- Ge1 Mo1 Si3 V1 (space group #8), +4.5% biaxial strain in the (100) plane: r²SCAN density of states within about 0.2 eV of the Fermi level 0.366 states/eV per atom, energy relative to the unstrained cell 63.52 meV/atom, mean in-plane stress, positive in tension 15.42 GPa
- Cu1 Ga1 Ti4 (space group #97): HSE density of states within about 0.2 eV of the Fermi level 0.905 states/eV per atom
- L12 ZrRh3 (space group #221): SCAN density of states within about 0.2 eV of the Fermi level 0.798 states/eV per atom, mean Fermi velocity 4.684 10⁵ m/s
- Pd2 Pt1 Sn1 (space group #123), -4.5% biaxial strain in the (001) plane, other dimensions held: HSE (remark: doubtful: the average over energy may be far from the value at the Fermi level itself, and can even change the other way) density of states within about 0.2 eV of the Fermi level 0.222 states/eV per atom
- As2 Cd1 Ge2 (space group #166): rVV10 density of states within about 0.2 eV of the Fermi level 0.301 states/eV per atom, elastic constant C11 97.53 GPa, elastic constant C12 35.23 GPa, elastic constant C13 27.75 GPa, elastic constant C33 66.61 GPa, elastic constant C44 -0.79 GPa
- Nb1 Ta2 W2 (space group #107): TM density of states within about 0.2 eV of the Fermi level 0.883 states/eV per atom
- La2Rh3Pt (space group R-3m): revTPSS density of states within about 0.2 eV of the Fermi level 0.573 states/eV per atom
- Mo1 Pt1 (space group #123): HSE12s density of states within about 0.2 eV of the Fermi level 0.662 states/eV per atom, mean Fermi velocity 5.469 10⁵ m/s
- Ca1 Ir2 Ti2 (space group #139): HISS density of states within about 0.2 eV of the Fermi level 0.525 states/eV per atom
- La2PtGe3 (space group Imm2): GGA-PBEsol density of states within about 0.2 eV of the Fermi level 0.476 states/eV per atom, shear modulus (Hill average) 35.23 GPa, Young's modulus (Hill average) 93.65 GPa, Poisson's ratio (Hill average) 0.329, longitudinal speed of sound in a polycrystal 4.036 km/s, transverse speed of sound in a polycrystal 2.038 km/s
- Ta1 V2 (space group #139), on the lattice of ZrV2: GGA-PBEsol density of states within about 0.2 eV of the Fermi level 1.617 states/eV per atom, mean Fermi velocity 3.229 10⁵ m/s, Drude plasma energy (mean over directions) 5.641 eV, Drude plasma energy (in the basal plane) 6.173 eV, Drude plasma energy (along c) 4.388 eV, resistivity times mean free path, ρλ (mean over directions) 5.813 10⁻¹⁶ Ω m²
- As1 Sc2 Te1 (space group #194): r²SCAN+D3(BJ)-ATM density of states within about 0.2 eV of the Fermi level 0.517 states/eV per atom